Simulation summary

a LiCaSn(112̄0) slab (space group P6̄m2, #187) (film thickness 9.7 Å) was studied in r2SCAN, where its VBM depth below vacuum equals 3.49 eV.

Within rVV10, a 2D slab of silicon monoselenide (space group Cmc2₁, #36) (3 layers thick) is found to have a VBM depth below vacuum of 4.83 eV.

a barium calcium tungsten oxide(010) slab (space group C2/m, #12) (film thickness 5.9 Å) was studied in PBEsol, where its VBM depth below vacuum equals 4.99 eV.

Within HSE06+D3, a sheet of Sb6Se2Te7 (space group Cm) (2 layers) (remark: doubtful) is found to have a VBM depth below vacuum of 4.91 eV.

The (11-20) surface of CsRbLa2O4 (space group P-6m2) (9.3 Å film) was studied in HSEsol, where its VBM depth below vacuum equals 3.25 eV.

A 2D slab of AsSeCl (space group C2/m, #12) (3 layers thick) was studied in HSE06+D3, where its VBM depth below vacuum equals 6.39 eV.

Within PBEsol, a Pb₃ZnSTe₃(110) slab (space group Amm2, #38) (film thickness 10.3 Å) is found to have a VBM depth below vacuum of 4.74 eV.

Within PBEsol, the (010) surface of BeZn2S3 (space group Imm2) (11.0 Å film) is found to have a VBM depth below vacuum of 6.00 eV.

Within HSE06, a Mg₃Hf₂TiN₆(100) slab (space group C2/m, #12) (film thickness 6.6 Å) is found to have a VBM depth below vacuum of 4.35 eV.

Within PBEsol, a neutral tellurium-site vacancy (site 2 of 2) in a sheet of silicon ditelluride (cell size N_atoms = 24) (remark: doubtful: it relaxed to a cell whose proportions differ from the given one's by over 8%) is found to have a VBM depth below vacuum of 4.96 eV.

Within LDA, the (10-11) surface of AlSnO3 (space group P-31m) (10.8 Å film) is found to have a VBM depth below vacuum of 6.89 eV.

A film, in (001) orientation, of MgRuO₄ (thickness: approx. 10 Å, indexing: ordered cell, substitution: S for outermost O) was studied in HSE06 (remark: doubtful), where its VBM depth below vacuum equals 6.31 eV.